[DFT (LDA)] orthorhombic Ba3 O1 Si1 [Imma]: formation energy = -1.53 eV atom⁻¹
[HISS] cubic FeIr₇ intermetallic [Fm3̄m], under 5 GPa pressure (remark: not the ground state; without LO-TO splitting): maximum zone-center phonon frequency (no LO-TO splitting) = 228 1/cm
[DFT-PBEsol] hexagonal Ca3 N1 Sb1 [P6₃/mmc]: formation energy = -1.11 eV atom⁻¹
[HISS+SOC] Al6PAs2Sb3 [P3m1]: theoretical energy band gap = 1.21 eV